Calculated properties

According to CCSD(T)//ωB97X-D3(BJ), gaseous Fe(CO)3(OH2) (name: aquatricarbonyliron) (remark: not checked against measurements; spin-contaminated) has a vertical IP of 7.25 eV and an E(neutral) − E(anion) with both at the neutral equilibrium geometry of 0.46 eV.
According to r2SCAN+rVV10, a freestanding (001)-oriented antipolar Pbca ZrO$_{2}$ thin film with a thickness of 6 cation layers (indexed on a 10.1 × 5.3 × 5.1 Å cell, with 2 × (O replaced by NH) on each face per 53 Å² cell) (remark: not checked against measurements) has a mean N–cation bond length, N with CN = 4 (cations), inside the film of 2.10 Å and a mean Bader atomic charge of N with cation coordination number 4 inside the film of -1.62 e.
At the binary-encounter-Bethe (BEB) theory on G0W0 levels//ωB97X-D3(BJ) level, gaseous AsH2(NH2) (name: aminoarsine) (remark: not checked against measurements) shows a Maxwellian-averaged ionization rate coefficient at an electron temperature of 2 eV of 2.7e-16 m³/s, a Maxwellian-averaged ionization rate coefficient at an electron temperature of 3 eV of 2.1e-15 m³/s, a Maxwellian-averaged ionization rate coefficient at an electron temperature of 5 eV of 1.3e-14 m³/s and a Maxwellian-averaged ionization rate coefficient at an electron temperature of 10 eV of 6e-14 m³/s.
At the r2SCAN ΔSCF on r2SCAN+rVV10 geometries level, an Al atom (in C2H6Al; bonded to 2 C, and to Si of the surface) of the adsorbed product of the step Si-H* + AlMe3 → Si-AlMe2* + CH4 on Si0.5Ge0.5(100)-(2×1), with one H on each dimer atom (coverage 0.82 per nm²) (remark: not checked against measurements; one random arrangement of the alloy; the product may have lower forms) shows a core-level shift (CLS) of Al 2p3/2 relative to aluminum coordinated to 3 C in the free AlMe3 molecule of -1.36 eV, a ΔE$_{IS}$(Al 2p3/2) relative to Al bonded to 3 C in gaseous AlMe3 of 0.93 eV and an aluminum 2p3/2 core-level shift, final-state component, relative to Al bonded to 3 C in gaseous trimethylaluminum (TMA) of -2.29 eV.